We ran DFT-r2SCAN on an In atom (bonded to 4 O and 1 H; to 4 O without the defect; 1.89 Å from the defect) at an O vacancy holding two H (charge 0; as two H on metals; the missing O was bonded to 1 In, 1 Ga and 1 Zn; nearest metals Zn at 2.6 Å, In at 2.6 Å, Ga at 2.7 Å, Zn at 2.9 Å and Zn at 3.2 Å) in low-density a-InGaZnO<sub>4</sub> model with ρ = 5.53 g·cm⁻³ (remark: such values missed their lab check, which had only other elements; a learned potential made the glass) and found that its indium-115 quadrupolar coupling C_Q is -229 MHz and its asymmetry parameter of the nuclear quadrupole interaction is 0.72.
When the gas-phase dissociative ionization e⁻ + Y(EtCp) → Y⁺ + EtCp + 2 e⁻ is calculated with B2GP-PLYP-D3(BJ)//ωB97X-D3(BJ) (remark: not checked against measurements; a ground state's spin is unsure), the thermodynamic threshold (T = 0 K) is 10.31 eV.